Simulation summary

RPBE on rescaled r2SCAN geometries run on Al₃Os₂ in I4/mmm, no. 139, free-standing 0.77 nm diameter [110] nanowire, periodic Al₉Os₆ cell of 15 atoms, current parallel to the wire, at 300 K (remark: not checked against measurements) finished: ballistic conductance Gb = 5.07 G₀, ballistic conductance per unit cross-sectional area = 0.822 ×10¹⁵ S/m², specific ballistic conductance (G/A) divided by its bulk value = 1.48, σ/σ_bulk in the constant relaxation time approximation with τ = τ_bulk = 0.965, G↑/(G↑ + G↓) in the ballistic limit (↑ = majority spin) = 49 %
r2SCAN+rVV10 with HSE06 band edges run on CdMg₃Te₄ in P4̄3m, no. 215, cobalt at the magnesium position, ordered alloy, under the most favorable growth conditions for the defect, Δμ_Co = 0 eV and Δμ_Mg = -1.75 eV relative to the elemental phases (remark: not checked against measurements) finished: formation energy at the VBM for charge state 0 = 0.59 eV, formation energy at the VBM for charge state -1 = 2.75 eV, energy of defect formation with the Fermi level at the gap centre = 0.59 eV
HSE06 ΔSCF on r2SCAN+rVV10 geometries run on hydroxylated anatase TiO2(001), with 4.7 terminal OH per nm², O atom (bonded to Mo) of intact adsorbed MoOCl4, coverage 0.78 per nm² (remark: its lab check passed, but had no case like this; the real surface's full reconstruction is left out; less sure, as electrons probably drifted into a level that the hole pulls down) finished: O 1s BE (vs. E_vac of the adsorbate-free surface, one-point calibration to experiment) = 537.69 eV, O 1s relative binding energy (substrate line set to zero) = 1.93 eV
HSE06 ΔSCF run on slab of Al₀.₂₅Ga₀.₇₅N with Si₃N₄-covered polar faces, N atom (bonded to 2 Si at 1.74 to 1.75 Å and 1 Ga at 1.96 Å; 0.0 Å from the defect's centre; 1.3 Å into the amorphous Si3N4 from the interface at the metal face (0001) of Al0.25Ga0.75N) at an N dangling bond (backed by two Si and one Ga) (charge 0; spin moment 1 μB; 1.3 Å into the amorphous Si3N4 from the interface at the metal face (0001) of Al0.25Ga0.75N) in a stack (remark: atoms' shifts narrowly missed their lab check; one small model of the interface; the mean of any spin-split line; the carrier is trapped on other atoms nearby; includes this model's interface dipole) finished: N 1s XPS peak shift towards higher binding energy from the mean peak position inside defect-free Al₀.₂₅Ga₀.₇₅N = -0.43 eV